First-principles data

PET-OMAD-S (machine-learned potential) predicts that BiCdCsBr6 (P312) has a formation energy per atom of -1.2 eV/atom.
DFT (PBEsol) gives a neutral He interstitial in Sr5InGa5 (P-6m2) (33-atom cell) an average DOS within approximately ±0.4 eV of the Fermi level of 0.525 states/eV per atom.
r2SCAN meta-GGA gives AlCu4Y2Ge3 (C222) an a of 5.674 angstrom, a cell length b of 5.681 angstrom and a c-axis lattice parameter of 10.31 angstrom.
MS-B86bl gives a neutral Nb-on-Si antisite (Nb_Si) in Nb4C2SiSn (P-6m2) (cell size N_atoms = 32) an average DOS within approximately ±0.4 eV of the Fermi level of 0.497 states/eV per atom.
DFT (PBEsol) predicts that a (001) film of Sr2PdIn2 (about 11 Å thick (on the ordered crystal's own axes), with Sn for the outermost In) has a nearest-neighbor distance averaged over all atoms of 2.954 angstrom, a thickness between the outermost atoms of 8.440 angstrom and a distance from a substituted site to the nearest host atom in the film of 2.688 angstrom.
rigid-ion Morse (force field) gives the (001) surface of Gd2ZrO5 (Cmcm) (16.3 Å film) a surface formation energy of 1.0 J/m2.
DFT (PBEsol) predicts that Sr4Ba4Si3Ge (P-43m) has a mean atomic volume of 39 Å³ per atom.
PBEsol+SOC predicts that a neutral Al vacancy (V_Al) (site 3 of 3) in Al3InP3As (Pmm2) (cell size N_atoms = 32) (remark: doubtful: the moment doesn't fit the electron count, so bands are partly filled on this k-mesh) has a total magnetic moment per cell of 1.363 Bohr magnetons, a max. atomic spin moment ms of 0.197 Bohr magnetons and a highest atom-resolved orbital moment mL in absolute value of 0.001 Bohr magnetons.
DFT (PBEsol) gives a neutral Ba vacancy (V_Ba) in Mg2BaSb2 (I4/mmm) (vs. pure elements, 45 atoms/cell) (remark: doubtful) an E_form of 3.4 eV.
r2SCAN meta-GGA gives Al3Au2IrZrHf2 (010) (Amm2) (d_slab = 17.5 Å) an average DOS within approximately ±0.2 eV of the Fermi level of 0.473 states/eV per atom.
DFT-LDA predicts that PtV2Mn3C2 (Cm) has a magnetization M of 0.4 μ_B/atom.
r2SCAN meta-GGA predicts that monoclinic NaSbS2 (001) (C2/c) (d_slab = 11.3 Å) has a surface formation energy of 0.2 J/m2.
PBEsol+DMFT gives a neutral O vacancy (V_O) (site 1 of 2) in Ti2Sr2O5 (P4/mmm) (cell size N_atoms = 36) a maximum long-time d-shell magnetic moment in the paramagnetic phase of 0.227 Bohr magnetons and a largest instantaneous d-shell magnetic moment of 1.362 Bohr magnetons.
HSE06 hybrid DFT gives Mn substituting for Nb (Mn_Nb) in WNbHf2C4 (P-1) (on 1 of 4 sublattice sites) an average DOS within approximately ±0.4 eV of the Fermi level of 0.249 states/eV per atom, a spin polarisation near the Fermi level of 0.41 %, a total magnetic moment per cell of 3.603 Bohr magnetons and a max. atomic spin moment ms of 3.511 Bohr magnetons.
r2SCAN meta-GGA gives Se substituting for S (Se_S) (next to 1 Sb) in a sheet of SbS2 (on 1 of 20 sublattice sites) a substitution energy E_sub of 0.1 eV.
AM05 gives As substituting for Te in Ge3Se2Te (P21/m) (1 in 8) (remark: doubtful: it includes the strain energy of another functional's geometry) a substitution energy E_sub of 0.4 eV.